DFT results

| compound | space group | theory | result |
|---|---|---|---|
| tetragonal Sc5Pd4Sn | P4/mmm | DFT-r2SCAN | states at the Fermi level per eV per atom of its element (Sc 3d) 0.77; states at the Fermi level per eV per atom of its element (Pd 4d) 0.19; states at the Fermi level per eV per atom of its element (Sn 5s) 0.051; states at the Fermi level per eV per atom of its element (Sn 5p) 0.22 |
| orthorhombic Cu2GeTe2S | Imm2 | DFT-r2SCAN | elastic constant (C44) 37.2 GPa; elastic constant (C55) 36.1 GPa; elastic constant (C66) 19.1 GPa |
| triclinic C16H12Ag2N8 | P-1 | r2SCAN+rVV10 | mean Bader charge (Ag) 0.71 e; mean Bader charge (C) 0.53 e; mean Bader charge (N) -1.32 e; mean Bader charge (H) 0.05 e |
| hexagonal CaLa2Mg6 | P6/mmm | DFT-r2SCAN | mean Bader basin volume (Ca) 18.0 Å³; mean Bader basin volume (La) 32.1 Å³; mean Bader basin volume (Mg) 28.3 Å³ |
| monoclinic Mn2GaN | C2/m | DFT-r2SCAN | net magnetic moment 0.00 μB per atom |
| Ti6Be23 | Fm-3m | DFT-r2SCAN | interband ε2 (0.5 eV) 44; interband ε2 (0.75 eV) 38; interband ε2 (1 eV) 42; interband ε2 (1.25 eV) 38; interband ε2 (1.5 eV) 31; interband ε2 (2 eV) 23 |
| triclinic Zn2P2O7 | P-1 | DFT-r2SCAN | elastic constant (C45) 2.4 GPa; elastic constant (C46) -4.4 GPa; elastic constant (C56) -1.5 GPa |
| triclinic C5H16Cl2O9P2Zn | P-1 | r2SCAN+rVV10 | computed band gap 5.05 eV |
| trigonal BaMnPuO6 | P-31c | DFT-r2SCAN | sizes of spin moments (with spin-orbit coupling, Mn) 2.44 μB; sizes of spin moments (with spin-orbit coupling, Pu) 1.91 μB; net spin moment (with spin-orbit coupling) 4.88 μB per formula unit |
| tetragonal YPd7Sb2 | I4/mmm | DFT-r2SCAN | mean interband ε2 from 800 to 2500 nm 27 |
| Ca2YPt3 | Cmmm | DFT-r2SCAN | elastic constant (C44) 36.5 GPa; elastic constant (C55) 36.7 GPa; elastic constant (C66) 33.2 GPa |
| orthorhombic Ba3Pt2Sn3 | Cmcm | DFT-r2SCAN | states at the Fermi level per eV per atom of its element (Ba 5d) 0.45; states at the Fermi level per eV per atom of its element (Pt 5d) 0.27; states at the Fermi level per eV per atom of its element (Sn 5s) 0.021; states at the Fermi level per eV per atom of its element (Sn 5p) 0.56 |